Calculated properties

gaseous Zr(MeCp)2Me(OMe), name: methoxo(methyl)bis(methylcyclopentadienyl)zirconium / binary-encounter-Bethe (BEB) theory on G0W0 levels//ωB97X-D3(BJ) (remark: not checked against measurements) / Maxwellian EII rate coefficient at kT_e = 2 eV 1.9e-15 m³/s / Maxwellian EII rate coefficient at kT_e = 3 eV 1.2e-14 m³/s / Maxwellian EII rate coefficient at kT_e = 5 eV 7e-14 m³/s / Maxwellian EII rate coefficient at kT_e = 10 eV 3.3e-13 m³/s
gaseous YH(NHMe)2, name: hydridobis(methylamido)yttrium / binary-encounter-Bethe (BEB) theory on G0W0 levels//ωB97X-D3(BJ) (remark: not checked against measurements) / Maxwellian EII rate coefficient at kT_e = 2 eV 1e-15 m³/s / Maxwellian EII rate coefficient at kT_e = 3 eV 6.3e-15 m³/s / Maxwellian EII rate coefficient at kT_e = 5 eV 3.3e-14 m³/s / Maxwellian EII rate coefficient at kT_e = 10 eV 1.4e-13 m³/s
gaseous BMe2(dmae), name: (2-dimethylaminoethoxy)dimethylborane / binary-encounter-Bethe (BEB) theory on G0W0 levels//ωB97X-D3(BJ) (remark: not checked against measurements) / Maxwellian EII rate coefficient at kT_e = 2 eV 4.9e-16 m³/s / Maxwellian EII rate coefficient at kT_e = 3 eV 4.2e-15 m³/s / Maxwellian EII rate coefficient at kT_e = 5 eV 2.9e-14 m³/s / Maxwellian EII rate coefficient at kT_e = 10 eV 1.6e-13 m³/s
gaseous Cu(acac)(PMe3), name: (acetylacetonato)(trimethylphosphine)copper / binary-encounter-Bethe (BEB) theory on G0W0 levels//ωB97X-D3(BJ) (remark: not checked against measurements) / Maxwellian EII rate coefficient at kT_e = 2 eV 1.3e-15 m³/s / Maxwellian EII rate coefficient at kT_e = 3 eV 8.1e-15 m³/s / Maxwellian EII rate coefficient at kT_e = 5 eV 4.6e-14 m³/s / Maxwellian EII rate coefficient at kT_e = 10 eV 2.3e-13 m³/s
gaseous SnCl4(PH3), name: tetrachloro(phosphine)tin / binary-encounter-Bethe (BEB) theory on G0W0 levels//ωB97X-D3(BJ) (remark: not checked against measurements) / Maxwellian EII rate coefficient at kT_e = 2 eV 4.3e-16 m³/s / Maxwellian EII rate coefficient at kT_e = 3 eV 4.2e-15 m³/s / Maxwellian EII rate coefficient at kT_e = 5 eV 3e-14 m³/s / Maxwellian EII rate coefficient at kT_e = 10 eV 1.6e-13 m³/s
gaseous POF2, name: difluorooxophosphorus / binary-encounter-Bethe (BEB) theory on G0W0 levels//ωB97X-D3(BJ) (remark: not checked against measurements) / Maxwellian EII rate coefficient at kT_e = 2 eV 3.5e-17 m³/s / Maxwellian EII rate coefficient at kT_e = 3 eV 4.4e-16 m³/s / Maxwellian EII rate coefficient at kT_e = 5 eV 4.1e-15 m³/s / Maxwellian EII rate coefficient at kT_e = 10 eV 2.9e-14 m³/s
gaseous C3H8, name: propane / binary-encounter-Bethe (BEB) theory on G0W0 levels//ωB97X-D3(BJ) (remark: not checked against measurements) / Maxwellian EII rate coefficient at kT_e = 2 eV 1e-16 m³/s / Maxwellian EII rate coefficient at kT_e = 3 eV 1.2e-15 m³/s / Maxwellian EII rate coefficient at kT_e = 5 eV 9.8e-15 m³/s / Maxwellian EII rate coefficient at kT_e = 10 eV 5.9e-14 m³/s
gaseous YH2, name: yttrium dihydride / binary-encounter-Bethe (BEB) theory on G0W0 levels//ωB97X-D3(BJ) (remark: not checked against measurements) / Maxwellian EII rate coefficient at kT_e = 2 eV 1.6e-15 m³/s / Maxwellian EII rate coefficient at kT_e = 3 eV 6.9e-15 m³/s / Maxwellian EII rate coefficient at kT_e = 5 eV 2.6e-14 m³/s / Maxwellian EII rate coefficient at kT_e = 10 eV 8.6e-14 m³/s
gaseous SiF3(iPr-amd), name: (N,N'-diisopropylacetamidinato)trifluorosilane / binary-encounter-Bethe (BEB) theory on Hartree-Fock orbitals with an ωB97M-V threshold (remark: not checked against measurements) / Maxwellian EII rate coefficient at kT_e = 2 eV 3.6e-16 m³/s / Maxwellian EII rate coefficient at kT_e = 3 eV 3.1e-15 m³/s / Maxwellian EII rate coefficient at kT_e = 5 eV 2.4e-14 m³/s / Maxwellian EII rate coefficient at kT_e = 10 eV 1.5e-13 m³/s
gaseous TiF2(NMe2), name: (dimethylamido)difluorotitanium / binary-encounter-Bethe (BEB) theory on G0W0 levels//ωB97X-D3(BJ) (remark: not checked against measurements) / Maxwellian EII rate coefficient at kT_e = 2 eV 3.3e-16 m³/s / Maxwellian EII rate coefficient at kT_e = 3 eV 2.4e-15 m³/s / Maxwellian EII rate coefficient at kT_e = 5 eV 1.6e-14 m³/s / Maxwellian EII rate coefficient at kT_e = 10 eV 8.6e-14 m³/s
gaseous AsCl2(NEtMe), name: dichloro(ethylmethylamino)arsine / binary-encounter-Bethe (BEB) theory on G0W0 levels//ωB97X-D3(BJ) (remark: not checked against measurements) / Maxwellian EII rate coefficient at kT_e = 2 eV 5.1e-16 m³/s / Maxwellian EII rate coefficient at kT_e = 3 eV 4.4e-15 m³/s / Maxwellian EII rate coefficient at kT_e = 5 eV 2.9e-14 m³/s / Maxwellian EII rate coefficient at kT_e = 10 eV 1.5e-13 m³/s
gaseous RuO2H2, name: dihydridodioxoruthenium / binary-encounter-Bethe (BEB) theory on G0W0 levels//ωB97X-D3(BJ) (remark: not checked against measurements) / Maxwellian EII rate coefficient at kT_e = 2 eV 1e-16 m³/s / Maxwellian EII rate coefficient at kT_e = 3 eV 1.1e-15 m³/s / Maxwellian EII rate coefficient at kT_e = 5 eV 8.7e-15 m³/s / Maxwellian EII rate coefficient at kT_e = 10 eV 5.2e-14 m³/s
gaseous WO2(NEtMe)2, name: bis(ethylmethylamido)dioxotungsten / binary-encounter-Bethe (BEB) theory on G0W0 levels//ωB97X-D3(BJ) (remark: not checked against measurements) / Maxwellian EII rate coefficient at kT_e = 2 eV 6.7e-16 m³/s / Maxwellian EII rate coefficient at kT_e = 3 eV 5.5e-15 m³/s / Maxwellian EII rate coefficient at kT_e = 5 eV 3.7e-14 m³/s / Maxwellian EII rate coefficient at kT_e = 10 eV 2e-13 m³/s
gaseous B(allyl)Me2, name: (allyl)dimethylborane / binary-encounter-Bethe (BEB) theory on G0W0 levels//ωB97X-D3(BJ) (remark: not checked against measurements) / Maxwellian EII rate coefficient at kT_e = 2 eV 3.5e-16 m³/s / Maxwellian EII rate coefficient at kT_e = 3 eV 3.1e-15 m³/s / Maxwellian EII rate coefficient at kT_e = 5 eV 2.1e-14 m³/s / Maxwellian EII rate coefficient at kT_e = 10 eV 1.1e-13 m³/s
gaseous Mo(C6H6)(CO)2, name: (benzene)dicarbonylmolybdenum / binary-encounter-Bethe (BEB) theory on Hartree-Fock orbitals with an ωB97M-V threshold (remark: not checked against measurements) / Maxwellian EII rate coefficient at kT_e = 2 eV 2e-15 m³/s
gaseous NCl2, name: nitrogen dichloride / binary-encounter-Bethe (BEB) theory on G0W0 levels//ωB97X-D3(BJ) (remark: not checked against measurements) / Maxwellian EII rate coefficient at kT_e = 2 eV 1.3e-16 m³/s / Maxwellian EII rate coefficient at kT_e = 3 eV 1.3e-15 m³/s / Maxwellian EII rate coefficient at kT_e = 5 eV 9.8e-15 m³/s / Maxwellian EII rate coefficient at kT_e = 10 eV 5.5e-14 m³/s
gaseous C2F, name: fluoroethynyl radical / binary-encounter-Bethe (BEB) theory on G0W0 levels//ωB97X-D3(BJ) (remark: not checked against measurements) / Maxwellian EII rate coefficient at kT_e = 2 eV 6.8e-17 m³/s / Maxwellian EII rate coefficient at kT_e = 3 eV 6.7e-16 m³/s / Maxwellian EII rate coefficient at kT_e = 5 eV 4.9e-15 m³/s / Maxwellian EII rate coefficient at kT_e = 10 eV 2.8e-14 m³/s
gaseous SiH2(OSiH3), name: dihydrido(siloxo)silicon / binary-encounter-Bethe (BEB) theory on G0W0 levels//ωB97X-D3(BJ) (remark: not checked against measurements) / Maxwellian EII rate coefficient at kT_e = 2 eV 3e-16 m³/s / Maxwellian EII rate coefficient at kT_e = 3 eV 2.3e-15 m³/s / Maxwellian EII rate coefficient at kT_e = 5 eV 1.4e-14 m³/s / Maxwellian EII rate coefficient at kT_e = 10 eV 7.2e-14 m³/s
gaseous W(tBu)F5, name: (tert-butyl)pentafluorotungsten / binary-encounter-Bethe (BEB) theory on G0W0 levels//ωB97X-D3(BJ) (remark: not checked against measurements) / Maxwellian EII rate coefficient at kT_e = 2 eV 1.7e-16 m³/s / Maxwellian EII rate coefficient at kT_e = 3 eV 1.9e-15 m³/s / Maxwellian EII rate coefficient at kT_e = 5 eV 1.7e-14 m³/s / Maxwellian EII rate coefficient at kT_e = 10 eV 1.1e-13 m³/s
gaseous Ni(C2H4)(CO), name: carbonyl(ethylene)nickel / binary-encounter-Bethe (BEB) theory on Hartree-Fock orbitals with an ωB97M-V threshold (remark: not checked against measurements; its ionization threshold is unsure) / Maxwellian EII rate coefficient at kT_e = 2 eV 4.8e-16 m³/s / Maxwellian EII rate coefficient at kT_e = 3 eV 2.7e-15 m³/s
gaseous SeMe(NCO), name: (isocyanato)(methyl)selenium / binary-encounter-Bethe (BEB) theory on G0W0 levels//ωB97X-D3(BJ) (remark: not checked against measurements) / Maxwellian EII rate coefficient at kT_e = 2 eV 3.9e-16 m³/s / Maxwellian EII rate coefficient at kT_e = 3 eV 2.7e-15 m³/s / Maxwellian EII rate coefficient at kT_e = 5 eV 1.6e-14 m³/s / Maxwellian EII rate coefficient at kT_e = 10 eV 8.2e-14 m³/s
gaseous Fe(OH)2, name: dihydroxoiron / binary-encounter-Bethe (BEB) theory on Hartree-Fock orbitals with an ωB97M-V threshold (remark: not checked against measurements) / Maxwellian EII rate coefficient at kT_e = 2 eV 8.5e-17 m³/s / Maxwellian EII rate coefficient at kT_e = 3 eV 8.5e-16 m³/s / Maxwellian EII rate coefficient at kT_e = 5 eV 6.5e-15 m³/s / Maxwellian EII rate coefficient at kT_e = 10 eV 3.8e-14 m³/s
gaseous HfF4(NCMe), name: (acetonitrile)tetrafluorohafnium / binary-encounter-Bethe (BEB) theory on G0W0 levels//ωB97X-D3(BJ) (remark: not checked against measurements) / Maxwellian EII rate coefficient at kT_e = 2 eV 6.1e-17 m³/s / Maxwellian EII rate coefficient at kT_e = 3 eV 9.3e-16 m³/s / Maxwellian EII rate coefficient at kT_e = 5 eV 9.6e-15 m³/s / Maxwellian EII rate coefficient at kT_e = 10 eV 6.9e-14 m³/s
gaseous LaCp2(SH), name: bis(cyclopentadienyl)(sulfanyl)lanthanum / binary-encounter-Bethe (BEB) theory on G0W0 levels//ωB97X-D3(BJ) (remark: not checked against measurements) / Maxwellian EII rate coefficient at kT_e = 2 eV 1.9e-15 m³/s / Maxwellian EII rate coefficient at kT_e = 3 eV 1.2e-14 m³/s / Maxwellian EII rate coefficient at kT_e = 5 eV 6.3e-14 m³/s / Maxwellian EII rate coefficient at kT_e = 10 eV 2.8e-13 m³/s
gaseous TeMe(OtBu), name: (tert-butoxo)(methyl)tellurium / binary-encounter-Bethe (BEB) theory on G0W0 levels//ωB97X-D3(BJ) (remark: not checked against measurements) / Maxwellian EII rate coefficient at kT_e = 2 eV 1.1e-15 m³/s / Maxwellian EII rate coefficient at kT_e = 3 eV 6.5e-15 m³/s / Maxwellian EII rate coefficient at kT_e = 5 eV 3.6e-14 m³/s / Maxwellian EII rate coefficient at kT_e = 10 eV 1.7e-13 m³/s
gaseous LaH(OEt)2, name: diethoxohydridolanthanum / binary-encounter-Bethe (BEB) theory on G0W0 levels//ωB97X-D3(BJ) (remark: not checked against measurements) / Maxwellian EII rate coefficient at kT_e = 2 eV 1e-15 m³/s / Maxwellian EII rate coefficient at kT_e = 3 eV 6.6e-15 m³/s / Maxwellian EII rate coefficient at kT_e = 5 eV 3.6e-14 m³/s / Maxwellian EII rate coefficient at kT_e = 10 eV 1.7e-13 m³/s
gaseous TiF3(NH2), name: amidotrifluorotitanium / binary-encounter-Bethe (BEB) theory on G0W0 levels//ωB97X-D3(BJ) (remark: not checked against measurements) / Maxwellian EII rate coefficient at kT_e = 2 eV 6.9e-17 m³/s / Maxwellian EII rate coefficient at kT_e = 3 eV 7.9e-16 m³/s / Maxwellian EII rate coefficient at kT_e = 5 eV 7e-15 m³/s / Maxwellian EII rate coefficient at kT_e = 10 eV 4.6e-14 m³/s
gaseous SiH3(NiPr2), name: (diisopropylamino)silane (DIPAS) / binary-encounter-Bethe (BEB) theory on G0W0 levels//ωB97X-D3(BJ) (remark: not checked against measurements) / Maxwellian EII rate coefficient at kT_e = 2 eV 5.5e-16 m³/s / Maxwellian EII rate coefficient at kT_e = 3 eV 4.5e-15 m³/s / Maxwellian EII rate coefficient at kT_e = 5 eV 3.1e-14 m³/s / Maxwellian EII rate coefficient at kT_e = 10 eV 1.7e-13 m³/s
gaseous MnOCl, name: chlorooxomanganese / binary-encounter-Bethe (BEB) theory on G0W0 levels//ωB97X-D3(BJ) (remark: not checked against measurements; spin-contaminated) / Maxwellian EII rate coefficient at kT_e = 2 eV 1.5e-16 m³/s / Maxwellian EII rate coefficient at kT_e = 3 eV 1.5e-15 m³/s / Maxwellian EII rate coefficient at kT_e = 5 eV 1e-14 m³/s / Maxwellian EII rate coefficient at kT_e = 10 eV 5.6e-14 m³/s
gaseous Hf(CF3)Cl3, name: trichloro(trifluoromethyl)hafnium / binary-encounter-Bethe (BEB) theory on G0W0 levels//ωB97X-D3(BJ) (remark: not checked against measurements) / Maxwellian EII rate coefficient at kT_e = 2 eV 1.8e-16 m³/s / Maxwellian EII rate coefficient at kT_e = 3 eV 2.1e-15 m³/s / Maxwellian EII rate coefficient at kT_e = 5 eV 1.8e-14 m³/s / Maxwellian EII rate coefficient at kT_e = 10 eV 1.1e-13 m³/s
gaseous In(vinyl)3, name: trivinylindium / binary-encounter-Bethe (BEB) theory on G0W0 levels//ωB97X-D3(BJ) (remark: not checked against measurements) / Maxwellian EII rate coefficient at kT_e = 2 eV 7e-16 m³/s / Maxwellian EII rate coefficient at kT_e = 3 eV 5.2e-15 m³/s / Maxwellian EII rate coefficient at kT_e = 5 eV 3.1e-14 m³/s / Maxwellian EII rate coefficient at kT_e = 10 eV 1.5e-13 m³/s
gaseous OsCp, name: (cyclopentadienyl)osmium / binary-encounter-Bethe (BEB) theory on G0W0 levels//ωB97X-D3(BJ) (remark: not checked against measurements; a structure keeps a stray imaginary mode) / Maxwellian EII rate coefficient at kT_e = 2 eV 2.7e-15 m³/s / Maxwellian EII rate coefficient at kT_e = 3 eV 1.2e-14 m³/s / Maxwellian EII rate coefficient at kT_e = 5 eV 5e-14 m³/s / Maxwellian EII rate coefficient at kT_e = 10 eV 1.8e-13 m³/s